Computed values

Compound & Symmetry & Case & Method & Remark & Result \\
\hline
CoAl & Pm-3m & free-standing [110] nanowire (d = 0.66 nm), wire stoichiometry Al6Co6, 12 atoms in the 1D unit cell, temperature 300 K, axial current flow & r2SCAN on rescaled PBEsol geometries & not checked against measurements & ballistic conductance (Fermi level shifted by -0.2 eV) 3.31 G₀; ballistic conductance (Fermi level shifted by -0.1 eV) 3.36 G₀; ballistic conductance (Fermi level shifted by +0.1 eV) 1.54 G₀; ballistic conductance (Fermi level shifted by +0.2 eV) 1.15 G₀ \\
RuAl & Pm-3m & free-standing [111] nanowire (d = 0.96 nm), wire stoichiometry Al14Ru14, 28 atoms in the 1D unit cell, temperature 300 K, axial current flow & r²SCAN & not checked against measurements; magnetic here, unlike the bulk, perhaps spuriously; functionals differ widely on its moments & ballistic conductance (Fermi level shifted by -0.2 eV) 5.53 G₀; ballistic conductance (Fermi level shifted by -0.1 eV) 5.34 G₀; ballistic conductance (Fermi level shifted by +0.1 eV) 3.88 G₀; ballistic conductance (Fermi level shifted by +0.2 eV) 5.73 G₀ \\
Mo & Im-3m & free-standing 1.27 nm diameter [110] nanowire, 36 atoms per repeat, 300 K, current along the wire & r²SCAN & not checked against measurements; the k-mesh may miscount a channel & ballistic conductance (Fermi level shifted by -0.2 eV) 7.85 G₀; ballistic conductance (Fermi level shifted by -0.1 eV) 9.40 G₀; ballistic conductance (Fermi level shifted by +0.1 eV) 12.6 G₀; ballistic conductance (Fermi level shifted by +0.2 eV) 11.0 G₀ \\
PtAl & P213 & free-standing 0.95 nm diameter [100] nanowire, 24 atoms per repeat, as Al12Pt12, 300 K, current along the wire & r²SCAN & not checked against measurements; very sensitive to the Fermi level & ballistic conductance (Fermi level shifted by -0.2 eV) 3.22 G₀; ballistic conductance (Fermi level shifted by -0.1 eV) 1.50 G₀; ballistic conductance (Fermi level shifted by +0.1 eV) 5.02 G₀; ballistic conductance (Fermi level shifted by +0.2 eV) 3.10 G₀ \\
RhSi & P213 & free-standing 1.15 nm diameter [100] nanowire, 38 atoms per repeat, as Rh19Si19, 300 K, current along the wire & PBEsol + non-self-consistent spin-orbit coupling on rescaled r2SCAN geometries & not checked against measurements & ballistic conductance (Fermi level shifted by -0.2 eV) 3.84 G₀; ballistic conductance (Fermi level shifted by -0.1 eV) 3.70 G₀; ballistic conductance (Fermi level shifted by +0.1 eV) 3.36 G₀; ballistic conductance (Fermi level shifted by +0.2 eV) 3.79 G₀ \\
WSi2 & I4/mmm & free-standing [100] nanowire (d = 0.57 nm), wire stoichiometry W2Si4, 6 atoms in the 1D unit cell, temperature 300 K, axial current flow & r²SCAN & not checked against measurements; partly reconstructed from the ideal cut & ballistic conductance (Fermi level shifted by -0.2 eV) 3.02 G₀; ballistic conductance (Fermi level shifted by -0.1 eV) 2.43 G₀; ballistic conductance (Fermi level shifted by +0.1 eV) 1.24 G₀; ballistic conductance (Fermi level shifted by +0.2 eV) 3.25 G₀ \\
W & Im-3m & free-standing 1.01 nm diameter [100] nanowire, 16 atoms per repeat, 300 K, current along the wire & PBEsol + non-self-consistent spin-orbit coupling on rescaled r2SCAN geometries & not checked against measurements & ballistic conductance (Fermi level shifted by -0.2 eV) 7.66 G₀; ballistic conductance (Fermi level shifted by -0.1 eV) 8.69 G₀; ballistic conductance (Fermi level shifted by +0.1 eV) 11.0 G₀; ballistic conductance (Fermi level shifted by +0.2 eV) 13.4 G₀ \\
MoSi2 & I4/mmm & free-standing 1.06 nm diameter [100] nanowire, 21 atoms per repeat, as Mo7Si14, 300 K, current along the wire & PBEsol + non-self-consistent spin-orbit coupling on rescaled r2SCAN geometries & not checked against measurements; functionals differ widely on its moments; its moments gain little, and may vanish with more k-points & ballistic conductance 5.58 G₀; ballistic conductance per cross-sectional area 0.495 ×10¹⁵ S/m²; ratio to the bulk's ballistic conductance per area 4.23; ratio to the bulk's conductivity (at the same constant relaxation time) 2.46 \\
CoSi & P213 & free-standing [111] nanowire (d = 0.98 nm), wire stoichiometry Co27Si27, 54 atoms in the 1D unit cell, temperature 300 K, axial current flow & PBEsol on rescaled r2SCAN geometries & not checked against measurements; partly reconstructed from the ideal cut; the k-mesh may miscount a channel & ballistic conductance 1.34 G₀; ballistic conductance per cross-sectional area 0.138 ×10¹⁵ S/m²; ratio to the bulk's ballistic conductance per area 1.77; ratio to the bulk's conductivity (at the same constant relaxation time) 0.733; share of the ballistic conductance in the majority spin channel 52 % \\
Al & Fm-3m & free-standing [110] nanowire (d = 2.66 nm), 99-atom repeat unit, axial transport at 300 K & RPBE on rescaled r2SCAN geometries & not checked against measurements; the k-mesh may miscount a channel & ballistic conductance 68.2 G₀; ballistic conductance per cross-sectional area 0.914 ×10¹⁵ S/m²; ratio to the bulk's ballistic conductance per area 0.634; ratio to the bulk's conductivity (at the same constant relaxation time) 0.446 \\
Co & P63/mmc & free-standing [2-1-10] nanowire (d = 0.46 nm), 4-atom repeat unit, axial transport at 300 K & RPBE on rescaled PBEsol geometries & not checked against measurements & ballistic conductance (Fermi level shifted by -0.2 eV) 3.36 G₀; ballistic conductance (Fermi level shifted by -0.1 eV) 3.63 G₀; ballistic conductance (Fermi level shifted by +0.1 eV) 3.95 G₀; ballistic conductance (Fermi level shifted by +0.2 eV) 3.12 G₀ \\
MoP & P-6m2 & free-standing [10-10] nanowire (d = 0.81 nm), wire stoichiometry Mo10P10, 20 atoms in the 1D unit cell, temperature 300 K, axial current flow & PBEsol + non-self-consistent spin-orbit coupling on rescaled r2SCAN geometries & not checked against measurements; partly reconstructed from the ideal cut & ballistic conductance (Fermi level shifted by -0.2 eV) 1.80 G₀; ballistic conductance (Fermi level shifted by -0.1 eV) 1.43 G₀; ballistic conductance (Fermi level shifted by +0.1 eV) 0.962 G₀; ballistic conductance (Fermi level shifted by +0.2 eV) 1.52 G₀ \\
PtSi & Pnma & free-standing 0.64 nm diameter [100] nanowire, 12 atoms per repeat, as Pt6Si6, 300 K, current along the wire & r²SCAN & not checked against measurements; partly reconstructed from the ideal cut; gapped, so only thermal carriers conduct and the value is very unsure & ballistic conductance 0.0067 G₀; ballistic conductance per cross-sectional area 0.0016 ×10¹⁵ S/m²; ratio to the bulk's ballistic conductance per area 0.0035; ratio to the bulk's conductivity (at the same constant relaxation time) 0.0007 \\
NiAl & Pm-3m & free-standing [100] nanowire (d = 1.71 nm), wire stoichiometry Al28Ni28, 56 atoms in the 1D unit cell, temperature 300 K, axial current flow & r²SCAN & not checked against measurements & ballistic conductance 24.1 G₀; ballistic conductance per cross-sectional area 0.815 ×10¹⁵ S/m²; ratio to the bulk's ballistic conductance per area 0.825; ratio to the bulk's conductivity (at the same constant relaxation time) 0.465 \\
Pt & Fm-3m & free-standing [111] nanowire (d = 0.93 nm), 31-atom repeat unit, axial transport at 300 K & r2SCAN on rescaled PBEsol geometries & not checked against measurements & ballistic conductance (Fermi level shifted by -0.2 eV) 1.76 G₀; ballistic conductance (Fermi level shifted by -0.1 eV) 5.03 G₀; ballistic conductance (Fermi level shifted by +0.1 eV) 9.35 G₀; ballistic conductance (Fermi level shifted by +0.2 eV) 6.64 G₀ \\
TaP & I41md & free-standing [100] nanowire (d = 0.6 nm), wire stoichiometry Ta3P3, 6 atoms in the 1D unit cell, temperature 300 K, axial current flow & RPBE on rescaled r2SCAN geometries & not checked against measurements & ballistic conductance (Fermi level shifted by -0.2 eV) 4.99 G₀; ballistic conductance (Fermi level shifted by -0.1 eV) 5.00 G₀; ballistic conductance (Fermi level shifted by +0.1 eV) 4.99 G₀; ballistic conductance (Fermi level shifted by +0.2 eV) 4.72 G₀ \\
TaAs & I41md & free-standing [100] nanowire (d = 1.64 nm), wire stoichiometry Ta21As21, 42 atoms in the 1D unit cell, temperature 300 K, axial current flow & PBEsol + non-self-consistent spin-orbit coupling on rescaled r2SCAN geometries & not checked against measurements; partly reconstructed from the ideal cut; functionals differ widely on its moments; its moments gain little, and may vanish with more k-points; the k-mesh may miscount a channel & ballistic conductance 5.12 G₀; ballistic conductance per cross-sectional area 0.189 ×10¹⁵ S/m²; ratio to the bulk's ballistic conductance per area 5.74; ratio to the bulk's conductivity (at the same constant relaxation time) 2.16 \\